{"compound": "LiFeCr4S8", "space_group": "F-43m", "method": "DFT-r2SCAN", "net spin moment [μB/atom]": 0.5}
{"compound": "Au1 Cs4 Sn3 Tl1", "space_group": "Cc", "method": "DFT-r2SCAN", "volume [A^3/atom]": 44}
{"compound": "H6 K1 Mg1 Pd2", "space_group": "Fm-3m", "method": "DFT-r2SCAN", "density [g/cm³]": 4.79, "energy of cohesion [eV per atom]": 2.66, "electronic density of states at the Fermi level N(EF) [per eV per atom]": 0.113}
{"compound": "Fe3 Ir2", "space_group": "P-3m1", "method": "DFT-r2SCAN", "maximum atomic magnetic moment μ_max [μB]": 3.05, "magnetization [T]": 0.51, "absolute DOS spin polarization at EF [%]": 36, "E(lowest non-FM order) − E(FM) [meV per magnetic atom]": -73}
{"compound": "Br2 Hg9 O6", "space_group": "P-1", "method": "r2SCAN+D4", "E_form [eV per atom]": -0.4}
{"compound": "Li4 O4 Pb1", "space_group": "P-43m", "method": "r2SCANh", "calculated smallest direct band-gap energy Eg,dir [eV]": 2.89, "density [g/cm³]": 5.22, "energy above the convex hull of competing phases [meV per atom]": 41, "observed": "Li4 O4 Pb1 (orthorhombic, Cmcm): density = 4.98 g/cm³"}
{"compound": "Au2 Ga1 K1 Zn2", "space_group": "Cmmm", "method": "DFT-r2SCAN", "density [g/cm³]": 8.66, "energy of cohesion [eV per atom]": 2.46, "electronic density of states at the Fermi level N(EF) [per eV per atom]": 0.39}
{"compound": "half-Heusler MgNiSb", "method": "DFT-PBE", "E_form [eV per atom]": -0.4}
{"compound": "PbBiTe2Br", "space_group": "Pnma", "method": "r2SCAN+rVV10", "E_form [eV per atom]": -0.5}
{"compound": "Cu1 Hf1 In1", "space_group": "F-43m", "method": "DFT-PBE", "density [g/cm³]": 9.89, "energy above the convex hull of competing phases [meV per atom]": 57, "energy of cohesion [eV per atom]": 4.22, "electronic density of states at the Fermi level N(EF) [per eV per atom]": 0.126}
{"compound": "Fe9 Ir4 Rh3", "space_group": "Pm-3m", "method": "DFT-r2SCAN", "net spin moment [μB/atom]": 2.3}
{"compound": "Eu1 F6 Si1", "space_group": "R-3m", "method": "DFT-r2SCAN", "remark": "the magnetic order is undecided", "maximum atomic magnetic moment μ_max [μB]": 6.86, "magnetization [T]": 0.87, "E(lowest non-FM order) − E(FM) [meV per magnetic atom]": 0.0}
{"compound": "Cs2PdF4", "space_group": "I4/mmm", "method": "DFT-r2SCAN", "E_form [eV per atom]": -2.4}
{"compound": "RbScO2", "space_group": "R-3m", "method": "r2SCAN+rVV10", "net spin moment [μB/atom]": 0.0}
{"compound": "Ca1 F4 Sr1", "space_group": "Pnma", "method": "DFT-r2SCAN", "density [g/cm³]": 4.24, "energy above the convex hull of competing phases [meV per atom]": 48, "energy of cohesion [eV per atom]": 5.43}
{"compound": "Cl2 Os3 Zr4", "space_group": "I4/mmm", "method": "DFT-PBE", "volume [A^3/atom]": 20}